DFT results

compound	symmetry	case	theory	remark	result
(101) surface of α-cristobalite SiO₂ with a single-silanol density of 4.9 nm⁻²	-	Hf atom (in C8H21HfO4; bonded to 4 O, and to 2 O of the surface) of reacted Hf(OEt)4 (turned into C8H21HfO4 (with H from the slab, on O)), coverage 0.61 per nm²	HSE06 ΔSCF on r²SCAN+rVV10 geometries	its lab check passed, but had no case like this; its calibration, in a metal, may not carry over; other products may be lower; less sure for a transition metal in a compound	core-level Hf 4f7/2 binding energy (from the vacuum level of the adsorbate-free surface, calibrated to one measured line) 21.42 eV
interstitial boron at the (131) twin boundary in C54 TiSi₂	-	one solute atom per 0.73 nm², with a the shortest axis and c the longest	DFT-PBEsol	not checked against measurements	Rice-Wang change in the work of separation per solute atom (negative if embrittling) (solute left where the cleavage finds it) 0.61 eV
cubic rhodium aluminide (RhAl)	Pm3̄m	Pt_Rh at the (110) APB, with a shift of 1/2[1-11], after sliding sideways from the ideal structure	DFT-r2SCAN	not checked against measurements	segregation energy (on the site nearest the fault plane, negative if bound) -0.758 eV
amorphous InGaZnO_x (In/Ga/Zn molar ratio 1/1/2)	-	Ga atom (bonded to 4 O at 1.82 to 1.88 Å), defect-free, quenched sample 2	r²SCAN with semicore states	such values missed their lab check; a learned potential made the glass	quadrupole coupling C_Q of ⁷¹Ga 17.5 MHz
Cu2O(100) with 5.6 bridging OH per nm² (a model of copper's native oxide)	-	H2 adsorbed on a full inhibitor layer of acetic acid (bound by AcOH + OH* → C2H3O2* + H2O; 5.6 per nm²), 1.43 nm² cell	r²SCAN+rVV10	the reference surface relaxed to a lower form	change in the cell's dipole moment on adsorption (positive if its positive end points outward) -0.02 e Å; zero-point correction to the adsorption energy 0.06 eV; harmonic entropy of adsorption (250 °C, 1 bar) -75 J/(mol K)
amorphous indium zinc oxide with an atomic In:Zn ratio of 1:1	-	O atom (bonded to 4 In; 2.89 Å from the defect) at an O vacancy holding two H (charge +2; as one H on metal and a hydroxyl; the missing O was bonded to 4 In; nearest metals In at 2.0 Å, In at 2.1 Å, In at 2.4 Å, In at 2.6 Å and In at 3.5 Å)	DFT-r2SCAN	such values missed their lab check; a learned potential made the glass; the sign means little, as η is near 1	quadrupole coupling C_Q of ¹⁷O 1.20 MHz; field-gradient asymmetry η 0.93
bare tungsten(110)	-	reaction Hf(NEtMe)4 → Hf(NEtMe)3* + NEtMe* (Hf(NEtMe)4 = tetrakis(ethylmethylamido)hafnium) at a full inhibitor layer of (dimethylamino)trimethylsilane (bound by SiMe3(NMe2) → SiC5H14N* + ½ H2; 2.0 per nm²), 1.48 nm² cell, gas at 10 Pa	transition-state theory on rev-vdW-DF2//r²SCAN+rVV10	not checked against measurements; its electronic state is in doubt; the inhibitors move aside, over an unknown barrier; with estimated vibrations	log10 of the rate constant of the reaction from the adsorbed state in s⁻¹ (250 °C) -13.4
amorphous InGaZnO4	-	Ga atom (bonded to 5 O; to 4 O without the defect; 3.28 Å from the defect) at an O vacancy (charge +2; the missing O was bonded to 2 Ga and 1 Zn; nearest metals Zn at 1.6 Å, Ga at 2.3 Å, Ga at 2.3 Å, Ga at 2.6 Å and Ga at 3.2 Å)	DFT-r2SCAN	such values missed their lab check; a learned potential made the glass	quadrupole coupling C_Q of ⁷¹Ga -11.9 MHz; field-gradient asymmetry η 0.79
fluorine interstitial (F_i) in amorphous In-Zn oxide with In:Zn = 2:1	-	charge -1, as a fluoride ion, with F bonded to In at 2.08 Å, In at 2.12 Å	DFT-r2SCAN	a learned potential made the glass	highest harmonic wavenumber of the defect's atoms, with the host held 474 cm-1; Bader charge of that F -0.79 e
dual cation-doped m-HfO₂ (P21/c) with La on 3.12% and Gd on 3.12% of cation sites and charge-compensating vacancies on 1.56% of O sites	-	stress-free, one quasi-random Hf30LaGdO63 cell	HSE06 on r²SCAN+rVV10 geometries	not checked against measurements	energy relative to the polar Pca21 phase -49.0 meV per formula unit
aqueous cleavage of the In-O bond of In(OH)2(H2O)-OZn(OH)(H2O)2 (a cluster model of an oxide of In, Ga, Zn or Sn, such as IGZO or ITO) by HF with H3O⁺	-	3 further explicit waters, etchant at 1 mol/L, its parts already together, a path on which the metal first binds the new group	PBE0-D3(BJ)/SMD//B3LYP-D4	this method missed its lab check; in ωB97M-V/SMD it lies below a neighboring minimum, so is no barrier from that side; includes the metal's uptake of water; the metal may hold too few waters; forms with a further bridge, which can be much lower, were left out	Gibbs energy of the third transition state relative to the separated reactants (In-O breaks, 25 °C) -61.0 kJ/mol
two-atom system of uncharged B and Nb in free space	-	lowest electronic state found, positive if the Nb end is positive	scalar-relativistic r²SCAN	-	dipole moment (1.5 Å apart) 4.91 D; dipole moment (1.6 Å apart) 5.06 D
the reaction Ir(chd)* → Ir* + chd* on Ir(211)	-	chd: 1,3-cyclohexadiene	harmonic transition-state theory on rev-vdW-DF2	this method missed its lab check on barriers; the barrier may be far too high, as the path may not begin at the reactant's lowest pose; DFT didn't follow the whole path	log10 of the forward rate constant in s⁻¹ (200 °C) 3.8; log10 of the forward rate constant in s⁻¹ (300 °C) 5.6; log10 of the forward rate constant in s⁻¹ (400 °C) 6.8; log10 of the backward rate constant in s⁻¹ (300 °C, per site at unit coverages) 4.8
TiN(111), with a full layer of O in the places of the next N, and H on one O in three	-	surface Ti atom (bonded to 3 O, and to 3 O of the adsorbate; 0.9 Å above the adsorbate-free surface's top heavy atom) beside intact adsorbed O3, coverage 1.08 per nm²	r²SCAN ΔSCF on r²SCAN+rVV10 geometries	its lab check passed, but had no case like this; an idealized termination; at best metastable, as a reacted form is lower; a bond of the surface opens	core-level Ti 2p3/2 binding-energy shift (relative to the substrate's own line) 1.46 eV; initial-state part of the Ti 2p3/2 shift (relative to the substrate's own line) 1.21 eV; final-state (screening) part of the Ti 2p3/2 shift (relative to the substrate's own line) 0.25 eV
Ni-site Al at the [11̄0] symmetric tilt Σ3 (112) grain boundary in CsCl-type NiAl	-	substituting on the most open Ni site, one antisite atom per 0.80 nm²	DFT-r2SCAN	not checked against measurements	segregation energy from a substitutional site in bulk NiAl (negative if bound) -0.21 eV
hexagonal zirconium (Zr)	P6₃/mmc	Au_Zr at the (0001) I2 stacking fault	DFT-r2SCAN	not checked against measurements	segregation energy (on the site nearest the fault plane, negative if bound) -0.107 eV; segregation energy (on the lowest site near the fault, negative if bound) -0.224 eV
reaction Rh(acac)3* → Rh(CH3C(O)CHC(CH2)O)(acac)2* + H* on Rh(111) precovered with 2.5 CH3 per nm²	-	1.57 nm² cell, acac: acetylacetonate	RPBE//rev-vdW-DF2	the search may have missed a lower arrangement of the layer	energy of the transition state less that on the clean surface, both relative to the gas -0.20 eV
Cu	Fm-3m	solute Ag on the (111) surface, unreconstructed, with the B step (close-packed, with a triangular microfacet), on the vicinal (332) surface with terraces 11.7 Å wide, one Ag per 7.6 Å of step, with Ag attached to the step as an adatom	DFT-PBEsol	-	height above the unrelaxed step edge 0.03 Å; offset from the unrelaxed step edge towards the lower terrace 2.22 Å; shortest Ag-Cu distance 2.57 Å
4H-silicon carbide	P6₃mc	Fᵢ–F_C pair, in its lowest form at each charge	DD-r²SCAN	not checked against measurements	transition level above valence band (+1/0) 2.85 eV; pressure coefficient of the transition level's height above the valence band (+1/0) 6 meV/GPa; pressure coefficient of the transition level's depth below the conduction band (+1/0) -3 meV/GPa
ZnS	F-43m	intrinsic stacking fault on (111), repeated every 44 Å	DFT-r2SCAN	not checked against measurements	calculated band gap without the fault 2.709 eV
trigonal Pt₂Al₃	P3̄m1	randomly distributed substitutional Al on Pt sites, 6.0 per 100 lattice sites, or 15% of the Pt sites	LDA on PBEsol geometries	-	density of states at the Fermi level 0.20 states/(eV atom)
gas-phase dissociative ionization e⁻ + SiH2(OMe)2 → SiH(OMe)2⁺ + H + 2 e⁻	-	-	CCSD(T)//ωB97X-D3(BJ)	not checked against measurements	thermochemical threshold energy at 0 K 10.37 eV
gas-phase dissociative electron attachment e⁻ + WF5(OtBu) → WF4(OtBu)⁻ + F	-	-	ωB97M-V//ωB97X-D3(BJ)	not checked against measurements	thermochemical threshold energy at 0 K 3.16 eV
monoclinic hafnia	-	Taᵢ, charge +2, spin 1/2, about C1 symmetry, nucleus: O with 1 Ta at 2.12 Å and 4 Hf at 2.13 to 2.44 Å, 2.12 Å from the atom with the most spin	DD-PBE0 on HSE06 geometries	-	isotropic ¹⁷O hyperfine coupling a -6.38 MHz; axial ¹⁷O hyperfine coupling b (A∥ = a + 2b) -2.72 MHz; net spin on the atom (in its Voronoi cell) 0.025 electrons
Ge-substituted InP (F-43m, P-site dopant fraction 6.25%, dopant concentration 1.2×10²¹ cm⁻³)	-	periodic array of neutral dopants, at the undoped r2SCAN+rVV10 lattice, no spin-orbit coupling	LAK on r²SCAN geometries	not checked against measurements	number of free holes per dopant 1
cubic aluminum arsenide (AlAs)	F4̄3m	Ti_Al at the (110) APB, after sliding sideways from the ideal structure, charge +1	PBEsol on r²SCAN geometries	not checked against measurements	segregation energy (on the site nearest the fault plane, negative if bound) 0.444 eV; segregation energy (on the lowest site near the fault, negative if bound) -0.088 eV
gaseous SnMe(OH)3	-	name: trihydroxo(methyl)tin	ωB97M-V//ωB97X-D3(BJ)	-	change in the cation's energy on relaxing from the neutral's geometry -0.79 eV
the gas-phase dissociation MgClBr → MgBr + Cl	-	-	ωB97M-V//ωB97X-D3(BJ)	not checked against measurements	bond dissociation energy at 0 K 4.78 eV
silicon (Si)	-	Pt_Si–Ga_Si pair, net spin 0 μB at charge +1 and 1 μB at charge 0	r²SCAN + one-dimensional multiphonon theory with HSE06 coupling	such values missed their lab check badly, and real capture can be far faster	direct multiphonon capture cross-section at 300 K (hole capture at charge 0) 1.6e-15 cm²
alpha-Al2O3	R-3c	C on Al's site next to a vacancy of Al, charge 0, spin 1, about C1 symmetry, nucleus: C with 3 O at 1.28 to 1.29 Å, part of the defect, 6.52 Å from the atom with the most spin	DFT-HSE06	the ground state is unsure	isotropic ¹³C hyperfine coupling a 0.00 MHz; axial ¹³C hyperfine coupling b (A∥ = a + 2b) 0.36 MHz; net spin on the atom (in its Voronoi cell) 0.000 electrons
splitting of surface-bound MoN(CO) into surface-bound Mo(CO) and one nitrogen adatom on the (001) face of beta-Mo₂N terminated by molybdenum and nitrogen	-	-	rev-vdW-DF2	this method missed its lab check; the saddle has no imaginary mode on a rigid slab	activation barrier from the adsorbed reactant 0.68 eV
elementary step CN* -> C* + N* on the Mo(321) surface	-	-	rev-vdW-DF2	this method missed its lab check	activation barrier from the adsorbed reactant 1.10 eV